Simulation summary

Calculations on LiAgIn2Po4 (space group I-4, No. 82) with DFT (r2SCAN) yield a ΔE_f of -0.39 eV/atom.

With DFT (r2SCAN), we obtain for NaZnPO4 (space group P21/c, No. 14) a ΔE_f of -2.27 eV/atom.

With DFT (r2SCAN), we obtain for Ti2Mo (space group I4/mmm, No. 139) a ΔE_f of -0.04 eV/atom.

With r2SCAN+rVV10, we obtain for CsLuSnS4 (space group R-3, No. 148) a ΔE_f of -1.39 eV/atom.

With DFT (r2SCAN), we obtain for Cs4RaU3O12 (space group Fmm2, No. 42) a ΔE_f of -2.95 eV/atom.

Calculations on FeAuS2 (space group I-42d) with DFT (r2SCAN) yield a ΔE_f of -0.29 eV/atom.

With DFT (r2SCAN), we obtain for CaAcV2O6 (space group Pmc21) a ΔE_f of -3.15 eV/atom.

With PBE0, we obtain for Li3BO3 (space group R3m, No. 160) a ΔE_f of -2.31 eV/atom.

With DFT (r2SCAN), we obtain for Cs2P4O11 (space group C2) a ΔE_f of -2.30 eV/atom.

With r2SCANh, we obtain for BeCrF4 (space group C2/c, No. 15) a ΔE_f of -3.17 eV/atom.

Calculations on ThOsO4Cl4 (space group F-43m, No. 216) with r2SCAN+rVV10 yield a ΔE_f of -1.62 eV/atom.

Calculations on FeSnSe2 (space group P21/c, No. 14) with DFT (PBE) yield a ΔE_f of -0.33 eV/atom.

Calculations on V2SCl3 (space group C2/c, No. 15) with r2SCAN+U+rVV10 yield a ΔE_f of -1.33 eV/atom.

With DFT (PBE), we obtain for BaPbHf2O6 (space group R3m, No. 160) a ΔE_f of -2.91 eV/atom.

Calculations on HfTi2B6 (space group P6/mmm, No. 191) with DFT (r2SCAN) yield a ΔE_f of -1.09 eV/atom.

Calculations on Cs4FeS5 (space group P-1, No. 2) with r2SCAN+rVV10 yield a ΔE_f of -1.11 eV/atom.